We ran r2SCAN molecular dynamics on one impact of a neutral 25 eV Ar atom on clean m-ZrO₂(1̄11) (incidence along the normal, b = 1.71 Å to O at the top and b = 0.10 Å to Zr at depth 0.9 Å below the top, aimed 0.1 Å from the highest Zr atom, slab at 0 K) (remark: not checked against measurements; one trajectory, not a mean) and found that its Ar kinetic energy after reflection is 5.74 eV, its scattered Ar energy normalized to its incident energy is 23.0 %, its Ar reflection angle (from the surface normal) is 15 deg and its deflection angle of the reflected Ar from its incoming direction is 165 deg.
When one impact of a neutral 50 eV Ar atom on a-SiO₂ with 2.1 OSiMe3 nm⁻² and 2.1 OH nm⁻² (normal incidence, aimed 0.1 Å from the highest Si atom, on a line passing 1.55 Å from an H 1.8 Å above the top and 1.67 Å from an H 1.9 Å above the top, slab at 0 K) is calculated with r2SCAN molecular dynamics (remark: not checked against measurements; the total energy wasn't well conserved; one trajectory, not a mean; a learned potential made the glass), the Ar kinetic energy after reflection is 1.37 eV and the scattered Ar energy normalized to its incident energy is 2.7 %.
When one impact of a neutral 15 eV Ar atom on bare non-crystalline InGaZnO₄ (incidence along the normal, b = 1.69 Å to O at the top and b = 0.10 Å to In at depth 1.2 Å below the top, aimed 0.1 Å from the highest In atom, slab at 0 K) is calculated with r2SCAN molecular dynamics (remark: not checked against measurements; one trajectory, not a mean; a learned potential made the glass), the Ar kinetic energy after reflection is 5.58 eV, the scattered Ar energy normalized to its incident energy is 37.2 %, the Ar reflection angle (from the surface normal) is 37 deg and the deflection angle of the reflected Ar from its incoming direction is 143 deg.
When one impact of a neutral 25 eV Ar atom on fluorinated monoclinic HfO₂(1̄11) with 18.3 F per nm², after 4.6 exchanges per nm² of O for 2 F (normal incidence, aimed 0.1 Å from the highest Hf atom, on a line passing 1.35 Å from an F 1.2 Å above the top and 1.67 Å from an F 1.0 Å above the top, slab at 0 K) is calculated with r2SCAN molecular dynamics (remark: not checked against measurements; the total energy wasn't well conserved; one trajectory, not a mean), the Ar kinetic energy after reflection is 7.35 eV and the scattered Ar energy normalized to its incident energy is 29.4 %.